unmodified ruthenium (0001), ordered monolayer of the thiol C12H10S (R-SH → RS* + ½ H2, R = biphenyl-4-yl) / optB88-vdW on rev-vdW-DF2 geometries (remark: not checked against measurements; a small difference, which magnifies errors) / incremental reaction energy per added molecule (3.17 → 3.97 nm⁻², negative if exothermic) -2.9 eV / incremental reaction energy per added molecule (3.97 → 4.54 nm⁻², negative if exothermic) -2.0 eV
C2H2* → 2 CH* on N-precovered Rh(111) (4.0 N/nm²), surface cell area 1.01 nm² / harmonic transition-state theory on optB88-vdW//rev-vdW-DF2 (remark: the same calculation in rev-vdW-DF2 missed its lab check on clean surfaces' barriers; the saddle has no imaginary mode on a rigid slab; DFT didn't follow the whole path) / decadic logarithm of the forward rate coefficient in s⁻¹ at 200 °C 5.5 / decadic logarithm of the forward rate coefficient in s⁻¹ at 300 °C 6.8 / decadic logarithm of the forward rate coefficient in s⁻¹ at 400 °C 7.7 / log10(k_rev/s⁻¹) at 300 °C, per site at unit coverages 5.6
gas-phase reaction SeEt2 + H2O → SeEt(OH) + C2H6 / PBE0-D3(BJ) (remark: not checked against measurements) / reaction enthalpy ΔH_r at T = 298 K 60.4 kJ/mol / entropy change of the reaction at 298 K and 1 bar 12 J/(mol K)
amorphous In-Ga-Zn oxide (In:Ga:Zn = 5:1:3), Zn atom (bonded to 4 O; 3.65 Å from the defect) at interstitial H (charge -1; as H on metal; nearest metals In at 1.8 Å, Ga at 2.0 Å, Ga at 2.6 Å, Zn at 2.8 Å and In at 3.4 Å) / r2SCAN (remark: not checked against measurements; a learned potential made the glass; usually not the lowest form at this charge; without the cell's charged background, about 0.2 eV higher per unit of positive charge; with the core hole its sign may differ) / ΔE_B(Zn 1s, initial state) with respect to the pristine-film Zn average -0.12 eV / initial-state zinc 1s core-electron binding energy minus that of the same atom without the defect -0.01 eV
aqueous Zr-O scission with HF2⁻ as the etching species (Zr(OH)3-OZr(OH)3 cluster for ZrO2), 3 additional explicit H₂O, etchant at 1 mol L⁻¹, path starting with binding of the new group at the metal center / PBE0-D3(BJ)/SMD//B3LYP-D4 (remark: this method missed its lab check; includes the metal's uptake of water; the metal may hold too few waters; forms with a further bridge, which can be much lower, were left out) / Gibbs energy ΔG at 25 °C of the third intermediate referenced to the separated reactants (uncleaved bond, new ligand other than water at the metal centre) -93.5 kJ/mol / free energy of TS4 (2 hydrogen transfers) relative to the isolated reactants at 25 °C -60.0 kJ/mol / Gibbs energy of the fourth intermediate relative to the separated reactants (with the bond whole and a new group other than water on the metal, 25 °C) -62.3 kJ/mol / Gibbs energy at 25 °C of the fifth transition state, in which the zirconium–oxygen bond breaks, measured from the separate reactants -54.4 kJ/mol / Gibbs free energy change from the separated reactants to the product complex at 25 °C -75.7 kJ/mol
Ti(CH3CH(CH2)CH3)F3* → TiF3* + CH3CH(CH2)CH3* on the Al-terminated Al3Ti(110) surface / harmonic transition-state theory on r2SCAN+rVV10//rev-vdW-DF2 (remark: the same calculation in rev-vdW-DF2 missed its lab check on barriers; may include the slab's own magnetism; the saddle has no imaginary mode on a rigid slab; the program warned about an electronic state) / log10(k_rev/s⁻¹) at 300 °C, per site at unit coverages 10.0
hafnium (Hf) (P63/mmc), slip by 1/3[1-100] on the (0001) plane / r2SCAN (remark: not checked against measurements; this method probably overstates the magnetism) / unstable stacking energy, atoms relaxed only perpendicular to the fault plane 515 mJ/m² / fraction of the full slip at which the generalized stacking fault energy peaks, relaxed only along the normal 0.67 / τ_max (relaxed only along the normal) 6.79 GPa / generalised stacking fault energy at complete slip, with relaxation restricted to the normal direction 346 mJ/m²
gaseous TaMe2, name: dimethyltantalum / r2SCAN-D4//ωB97X-D3(BJ) (remark: not checked against measurements; a ground state's spin is unsure) / adiabatic electron affinity (AEA) 0.29 eV / anion vertical electron detachment energy (VEDE) 0.42 eV
gas-phase formation of SiH(CH3)2(OCHO) and CH4 from SiH(CH3)3 and HCOOH by protonolysis / transition-state theory with Eckart tunneling on r2SCAN-D4//ωB97X-D3(BJ) (remark: the same calculation in ωB97M-V missed its lab check on rates) / log10 of the high-pressure-limit rate constant (cm³ molecule⁻¹ s⁻¹) at 100 °C -34.3 / log10 of the high-pressure-limit rate constant (cm³ molecule⁻¹ s⁻¹) at 200 °C -30.2 / log10 of the high-pressure-limit rate constant (cm³ molecule⁻¹ s⁻¹) at 300 °C -27.5 / log10 of the high-pressure-limit rate constant (cm³ molecule⁻¹ s⁻¹) at 400 °C -25.6
alpha-quartz silica (P3221), Zr-vacancy pair (ZrSi–VSi), in the q = 0 charge state / r2SCAN / QTAIM charge of a single O atom 1.1 Å away from the defect centre -0.13 e / QTAIM charge of a single O atom 1.6 Å away from the defect centre -0.77 e / QTAIM charge of a single O atom 1.8 Å away from the defect centre -0.73 e / QTAIM charge of a single O atom 1.9 Å away from the defect centre -1.48 e / QTAIM charge of a single O atom 3.0 Å away from the defect centre -1.49 e / average Bader charge of 2 O atoms 3.1 Å from the defect center -1.42 e
the gas-phase ligand exchange RhF6 + AlCl3 → RhClF5 + AlCl2F / PW6B95-D3(BJ)//ωB97X-D3(BJ) (remark: not checked against measurements; a lower saddle may exist) / transition-state enthalpy at 298 K (relative to the separated reactants, quartet path, step 2 of 2) -164.1 kJ/mol
Cu2O(100) with 5.6 bridging OH/nm² (model of native copper oxide), reaction Mo(cht)(CO)3 → Mo(cht)(CO)2* + CO (Mo(cht)(CO)3 = tricarbonyl(cycloheptatriene)molybdenum), supercell area 1.43 nm², p_gas = 10 Pa / transition-state theory on r2SCAN+rVV10 (remark: not checked against measurements) / Arrhenius-form activation energy for release of the gaseous product from the surface at 250 °C 0.49 eV / log10 of the product desorption prefactor in s⁻¹ (250 °C) 15.9 / log10 of the rate coefficient for desorption of the gaseous product in s⁻¹ at 250 °C 11.1